Simulation summary

r2SCAN meta-GGA gives Ba2IrPtSn4 in Amm2, orthorhombic a formation energy per atom of -0.72 eV atom⁻¹.

r2SCAN meta-GGA gives PaNS in P4/nmm, tetragonal a formation energy per atom of -2.12 eV atom⁻¹.

r2SCAN meta-GGA predicts that PaNpO4 in R-3m, rhombohedral has a formation energy per atom of -3.87 eV atom⁻¹.

r2SCAN+rVV10 predicts that SrPb5Br12 in C2/m, monoclinic has a formation energy per atom of -1.24 eV atom⁻¹.

r2SCAN+rVV10 predicts that Cs2ZnBr4 in Pnma has a formation energy per atom of -1.68 eV atom⁻¹.

r2SCAN meta-GGA gives ZrTi2In5 in I4/mmm, tetragonal a formation energy per atom of -0.30 eV atom⁻¹.

r2SCAN meta-GGA predicts that Na2Mn2Se3 in C2/c, monoclinic has a formation energy per atom of -1.14 eV atom⁻¹.

r2SCAN meta-GGA gives TaCu4Au5 in P4/mmm, tetragonal a formation energy per atom of -0.05 eV atom⁻¹.

r2SCAN meta-GGA predicts that Ca4SnAs in P4/mmm, tetragonal has a formation energy per atom of -0.91 eV atom⁻¹.

r2SCAN meta-GGA gives Ag14InAl in Amm2 a formation energy per atom of -0.01 eV atom⁻¹.

r2SCAN meta-GGA predicts that W3Mn in Pm-3n, cubic has a formation energy per atom of 0.14 eV atom⁻¹.

r2SCAN meta-GGA predicts that Pd3Cu2Al in Cmmm, orthorhombic has a formation energy per atom of -0.49 eV atom⁻¹.

r2SCAN meta-GGA gives CaAg2Zn2 in I4/mmm, tetragonal a formation energy per atom of -0.19 eV atom⁻¹.

r2SCAN meta-GGA gives BaMgRhSi in P4/nmm, tetragonal a formation energy per atom of -0.56 eV atom⁻¹.

r2SCAN+U gives Sr4VMoO8 in C2/m, monoclinic a formation energy per atom of -2.89 eV atom⁻¹.

r2SCAN meta-GGA gives Sc5Cu2Sb in I4/mcm, tetragonal a formation energy per atom of -0.47 eV atom⁻¹.

r2SCAN+rVV10 predicts that ordered Sn0.5Ge0.5I2 in P2/m, monoclinic has a formation energy per atom of -0.41 eV atom⁻¹.

r2SCAN+U+rVV10 gives K2NiCl5 in I4mm, tetragonal a formation energy per atom of -1.45 eV atom⁻¹.

r2SCAN meta-GGA gives Pt8Te in I4/mmm a formation energy per atom of 0.03 eV atom⁻¹.

r2SCAN meta-GGA predicts that Sc5FeCu4 in P4/mmm, tetragonal has a formation energy per atom of -0.20 eV atom⁻¹.

r2SCAN+U predicts that BiCr(PO4)2 in P-3m1 has a formation energy per atom of -2.26 eV atom⁻¹.

r2SCAN meta-GGA gives ordered Cs1.5Na0.5BeF4 in P-3m1, trigonal a formation energy per atom of -3.29 eV atom⁻¹.

r2SCAN+rVV10 predicts that CsPbCuS2 in P2/c has a formation energy per atom of -0.74 eV atom⁻¹.

r2SCAN meta-GGA predicts that SrAgO2 in C2/m has a formation energy per atom of -1.65 eV atom⁻¹.